Calculated properties

ordered Sn2Se0.5S2.5 [Pm, monoclinic] / rVV10 / average volume per atom 24.6 Å3/atom